First-principles data

Crystal, Symmetry, Case, Theory, Remark, Result
NaCuS, P6₃/mmc, -, HSE06, -, lowest zone-centre optic mode frequency (negative when imaginary) 63.04 1/cm
BaZrN₂, P4/nmm, -, PBEsol, -, "lowest zone-centre optic mode frequency (negative when imaginary) 72.24 1/cm; lattice thermal conductivity at 300 K, averaged over x, y and z 4.543 W m-1 K-1; κph(300 K) perpendicular to the c axis 5.176 W m-1 K-1; direction-averaged lattice contribution to the thermal conductivity at 300 K with every element isotopically pure 4.566 W m-1 K-1"
ordered GaP₀.₆Sb₀.₄, R3m, -, r2SCAN, -, "lowest zone-centre optic mode frequency (negative when imaginary) 39.16 1/cm; lattice thermal conductivity at 300 K, averaged over x, y and z 21.12 W m-1 K-1; κph(300 K) perpendicular to the c axis 24.41 W m-1 K-1; direction-averaged lattice contribution to the thermal conductivity at 300 K with every element isotopically pure 21.73 W m-1 K-1"
ordered Ba₀.₂₅Sr₀.₇₅HgIn, Pm, -, PET-OMat-S (machine-learned potential), -, lowest zone-centre optic mode frequency (negative when imaginary) 31.29 1/cm
Mo₃RuCN₃, Pm, -, SevenNet-0 (machine-learned potential), -, lowest zone-centre optic mode frequency (negative when imaginary) 61.16 1/cm
CrMoPd₈, P4/m, -, PET-OMat-S (machine-learned potential), not the ground state, lowest zone-centre optic mode frequency (negative when imaginary) 102.2 1/cm
ordered NiGeS₀.₅Te₁.₅, R3m, on the lattice of Pb2Ge2STe3, PBEsol, -, lowest zone-centre optic mode frequency (negative when imaginary) -44.51 1/cm
Ca₂AlTaO₆, Fm3̄m, -, HSE06, -, lowest zone-centre optic mode frequency (negative when imaginary) -188.8 1/cm
La₂Ni₂Ga, Immm, -, SevenNet-l3i5 (machine-learned potential), -, lowest zone-centre optic mode frequency (negative when imaginary) 71.80 1/cm
Bi₄O₇, P1̄, -, r2SCAN+D3(BJ)-ATM, -, lowest zone-centre optic mode frequency (negative when imaginary) 53.64 1/cm; average high-frequency dielectric constant 6.120; orientationally averaged refractive index in the long-wavelength limit 2.474
CdHg2STe2, C222, -, Stillinger-Weber (force field), doubtful: it relaxed to a cell whose proportions differ from the given one's by over 8%, lowest zone-centre optic mode frequency (negative when imaginary) 30.27 1/cm
Ga₃AlBN₅, R3m, -, PET-MAD-S 1.6 (machine-learned potential), -, lowest zone-centre optic mode frequency (negative when imaginary) 95.50 1/cm
CdPt₂Si₂, C2/m, on the lattice of MgPt2Si2, r2SCAN, -, lowest zone-centre optic mode frequency (negative when imaginary) 67.92 1/cm
MgCu2WO6, R3, -, r2SCAN, -, lowest zone-centre optic mode frequency (negative when imaginary) -731.0 1/cm
Ba₄PoTe₃, Pm3̄m, "+2.4% biaxial strain in the (001) plane, other dimensions held", r2SCAN, -, lowest zone-centre optic mode frequency (negative when imaginary) 38.42 1/cm; average high-frequency dielectric constant 5.330; orientationally averaged refractive index in the long-wavelength limit 2.309
ordered Zn₀.₅Hg₀.₅Se₀.₂₅S₀.₇₅, P1, on the lattice of Zn2Cd2SeS3, SevenNet-0 (machine-learned potential), -, lowest zone-centre optic mode frequency (negative when imaginary) 22.96 1/cm
NiRu₃Cu₈, P3̄m1, on the lattice of Co3NiCu8, PBEsol, -, lowest zone-centre optic mode frequency (negative when imaginary) 115.4 1/cm
TaNi₆Al, P4/mmm, -, MACE-MPA-0 (machine-learned potential), -, lowest zone-centre optic mode frequency (negative when imaginary) 126.9 1/cm
CaWSe₄, I4₁/a, -, r2SCAN, -, lowest zone-centre optic mode frequency (negative when imaginary) 23.06 1/cm
Y4Rh4PbSi3, I4mm, -, PET-MAD-S 1.6 (machine-learned potential), -, lowest zone-centre optic mode frequency (negative when imaginary) 81.30 1/cm
HfSnO₄, Cmmm, -1.5% biaxial strain in the (001) plane, PBEsol, -, "lowest zone-centre optic mode frequency (negative when imaginary) 97.77 1/cm; lattice thermal conductivity at 300 K, averaged over x, y and z 28.84 W m-1 K-1; direction-averaged lattice contribution to the thermal conductivity at 300 K with every element isotopically pure 29.32 W m-1 K-1"
Rb₂AuBr, R3m, -, PBEsol, -, lowest zone-centre optic mode frequency (negative when imaginary) 46.04 1/cm; average high-frequency dielectric constant 3.233; orientationally averaged refractive index in the long-wavelength limit 1.798; birefringence Δn (ne − no) -0.007
BaCdTiSe4, P4/nbm, on the lattice of BaZnTiSe4, r2SCAN, -, lowest zone-centre optic mode frequency (negative when imaginary) 14.61 1/cm; average high-frequency dielectric constant 5.669; orientationally averaged refractive index in the long-wavelength limit 2.381; birefringence Δn (ne − no) -0.004
NiCr₂SnO₆, R3, -, r2SCAN, -, lowest zone-centre optic mode frequency (negative when imaginary) 185.6 1/cm